Computed values

r²SCAN+rVV10 gives a wurtzite AlN(0001) thin-film capacitor with its top and bottom W(110) electrodes shorted together (8 cation planes thick, bcc W strained to fit the film, abrupt single-domain model, polarized from bottom to top, with one N vacancy in the outermost layer at the top interface, one per 42 Å², neutral cell, planes counted from the interface that the polarization points away from) (remark: not checked against measurements) a density of states at the Fermi level in cation plane 1 of 0.013 per eV per cation, a density of states at the Fermi level in cation plane 2 of 0.0010 per eV per cation, a density of states at the Fermi level in cation plane 3 of 0.00011 per eV per cation, a density of states at the Fermi level in cation plane 4 of 3.4e-05 per eV per cation, a density of states at the Fermi level in cation plane 5 of 0.00016 per eV per cation and a density of states at the Fermi level in cation plane 6 of 0.0017 per eV per cation.
r²SCAN+rVV10 gives a short-circuited Pt(001)/KNbO₃(001)/Pt(001) capacitor with a tetragonal P4mm film (thickness 16 cation planes, NbO₂ at the lower interface and KO at the upper, fcc Pt at the film's in-plane lattice constant, abrupt interfaces, one domain, P↑ pointing at the top interface, planes counted from the bottom, the interface P points away from) (remark: not checked against measurements) a density of states at the Fermi level in cation plane 1 of 0.17 per eV per cation, a density of states at the Fermi level in cation plane 2 of 0.0054 per eV per cation, a density of states at the Fermi level in cation plane 3 of 0.0086 per eV per cation, a density of states at the Fermi level in cation plane 4 of 0.00014 per eV per cation, a density of states at the Fermi level in cation plane 5 of 0.00070 per eV per cation and a density of states at the Fermi level in cation plane 6 of 8.3e-06 per eV per cation.
r²SCAN+rVV10 gives a wurtzite Al₀.₈₆Sc₀.₁₄N(0001) thin-film capacitor with its top and bottom Ni(111) electrodes shorted together (thickness 8 cation layers, zigzag-chain ordering of the minority cation, fcc-Ni strained to the film's in-plane lattice, single domain, abrupt interfaces, P pointing from the first layer to the last) (remark: not checked against measurements) a density of states at the Fermi level in cation plane 1 of 0.010 per eV per cation, a density of states at the Fermi level in cation plane 2 of 0.0017 per eV per cation, a density of states at the Fermi level in cation plane 3 of 0.00015 per eV per cation, a density of states at the Fermi level in cation plane 4 of 3.4e-05 per eV per cation, a density of states at the Fermi level in cation plane 5 of 0.00010 per eV per cation and a density of states at the Fermi level in cation plane 6 of 0.00056 per eV per cation.
r²SCAN+rVV10 predicts that a ferroelectric Pca2_1 ZrO₂(001) film sandwiched between Mo(110) electrodes under short-circuit conditions (8 cation planes thick, bcc Mo strained to fit the film, abrupt single-domain model, polarization counted from cubic fluorite, with 1/2 O added for each outermost cation at its top interface, polarized toward the top interface, planes counted from the interface that the polarization points away from) (remark: not checked against measurements) has a density of states at the Fermi level in cation plane 1 of 0.085 per eV per cation, a density of states at the Fermi level in cation plane 2 of 0.0050 per eV per cation, a density of states at the Fermi level in cation plane 3 of 0.00029 per eV per cation, a density of states at the Fermi level in cation plane 4 of 2.7e-05 per eV per cation, a density of states at the Fermi level in cation plane 5 of 3.5e-05 per eV per cation and a density of states at the Fermi level in cation plane 6 of 0.00046 per eV per cation.
r²SCAN+rVV10 predicts that a ferroelectric Pca2_1 HfO₂(001) film sandwiched between Ru(0001) electrodes under short-circuit conditions (8 cation planes thick, hcp Ru strained to fit the film, abrupt single-domain model, polarization counted from cubic fluorite, polarized from bottom to top, with one O moved from the film's outermost layer into the electrode at the top interface, one per 79 Å², neutral cell, planes counted from the interface that the polarization points away from) (remark: not checked against measurements; the electrode is strained by up to 6.4%) has a density of states at the Fermi level in cation plane 1 of 0.071 per eV per cation, a density of states at the Fermi level in cation plane 2 of 0.0041 per eV per cation, a density of states at the Fermi level in cation plane 3 of 0.00026 per eV per cation, a density of states at the Fermi level in cation plane 4 of 2.2e-05 per eV per cation, a density of states at the Fermi level in cation plane 5 of 5.3e-05 per eV per cation and a density of states at the Fermi level in cation plane 6 of 0.00059 per eV per cation.
r²SCAN+rVV10 gives a ferroelectric Pca2_1 Hf₀.₅Zr₀.₅O₂(111) film sandwiched between Ru(0001) electrodes under short-circuit conditions (6 cation planes thick, ordered alloy, hcp Ru strained to fit the film, abrupt single-domain model, polarization counted from cubic fluorite, with Ge in place of all the outermost cations at its top interface, polarized toward the top interface, planes counted from the interface that the polarization points away from) (remark: not checked against measurements; the film became distorted at an interface) a density of states at the Fermi level in cation plane 1 of 0.086 per eV per cation, a density of states at the Fermi level in cation plane 2 of 0.0050 per eV per cation, a density of states at the Fermi level in cation plane 3 of 0.00023 per eV per cation, a density of states at the Fermi level in cation plane 4 of 0.00022 per eV per cation, a density of states at the Fermi level in cation plane 5 of 0.0043 per eV per cation and a density of states at the Fermi level in cation plane 6 of 0.044 per eV per cation.
r²SCAN+rVV10 predicts that a shorted capacitor of tetragonal (P4mm) BaTiO₃ (001) on SrO-ended SrRuO₃(001) and under Au(001) (17 cation planes thick, ending in TiO2, cubic perovskite SrRuO3 and fcc Au strained to fit the film, abrupt single-domain model, polarized away from the top interface, reached by spontaneous reversal from the opposite polarity, planes counted from the interface that the polarization points away from) (remark: not checked against measurements) has a density of states at the Fermi level in cation plane 1 of 0.051 per eV per cation, a density of states at the Fermi level in cation plane 2 of 0.0024 per eV per cation, a density of states at the Fermi level in cation plane 3 of 0.0046 per eV per cation, a density of states at the Fermi level in cation plane 4 of 4.8e-05 per eV per cation, a density of states at the Fermi level in cation plane 5 of 0.00032 per eV per cation and a density of states at the Fermi level in cation plane 6 of 2.1e-06 per eV per cation.
r²SCAN+rVV10 gives a Pca2_1 ZrO₂(001) ferroelectric capacitor with Si-terminated WSi₂(001) electrodes under short-circuit boundary conditions (8 cation planes thick, tetragonal WSi2 strained to fit the film, abrupt single-domain model, polarization counted from cubic fluorite, polarized from bottom to top, with one O moved from the film's outermost layer into the electrode at the top interface, one per 53 Å², neutral cell, planes counted from the interface that the polarization points away from) (remark: not checked against measurements) a density of states at the Fermi level in cation plane 1 of 0.068 per eV per cation, a density of states at the Fermi level in cation plane 2 of 0.0033 per eV per cation, a density of states at the Fermi level in cation plane 3 of 0.00025 per eV per cation, a density of states at the Fermi level in cation plane 4 of 2.2e-05 per eV per cation, a density of states at the Fermi level in cation plane 5 of 2.8e-05 per eV per cation and a density of states at the Fermi level in cation plane 6 of 0.00033 per eV per cation.